Calculated properties

Formula & Space group & Case & Theory & Remark & Result \\
\hline
Al$_{2}$As$_{2}$GaInSb$_{2}$ & Cm, monoclinic & - & PBEsol & doubtful: the gap is so narrow that the bands may be inverted & hole effective mass m$_{h}$* harmonically averaged over directions 0.083 m_0 \\
CsCuS & Cmcm & - & PET-OMat-S (machine-learned potential) & - & volume per atom 34.5 Å³ per atom \\
Al$_{2}$As$_{3}$BiIn$_{2}$ & Pmm2, orthorhombic & - & PET-OMat-S (machine-learned potential) & - & E$_{f}$ -0.21 eV/atom \\
BiRh$_{2}$SbZr$_{2}$ & P-4m2, tetragonal & - & PBEsol & doubtful & average ε$_{∞}$ 17.46; static refractive index n(0) averaged over directions 4.178 \\
Ca4PBiBr2 & P2/m & - & HSE06 & - & calculated minimum direct band gap 1.311 eV \\
AuBa$_{2}$P & R-3m, rhombohedral & - & TASK & doubtful & hole effective mass m$_{h}$* harmonically averaged over directions 1.688 m_0 \\
Cs$_{4}$GeS$_{6}$Si & Cm, monoclinic & - & r2SCAN+D3(BJ)-ATM & doubtful & hole effective mass m$_{h}$* harmonically averaged over directions 2.184 m_0 \\
NbTiVW & F-43m, cubic & - & r2SCAN & without LO-TO splitting & highest phonon wavenumber at q = 0 (without LO–TO splitting) 237 cm^-1 \\
C$_{6}$NbSi$_{4}$Ti & Pmm2, orthorhombic & - & MACE-MPA-0 (machine-learned potential) & - & E$_{f}$ -0.15 eV/atom \\
AlCuGaNi & P4mm, tetragonal & cell parameters taken from PdNiGaAl & PBEsol & - & electrical resistivity at 300 K 12.2 uOhm cm \\
BaTe & Pm-3m & at 3 GPa & r2SCANh & - & calculated band gap E$_{g}$ 1.47 eV \\
Ge$_{2}$HfNi$_{2}$Pd & P4mm, tetragonal & - & PET-OMat-S (machine-learned potential) & - & volume per atom 14.9 Å³ per atom \\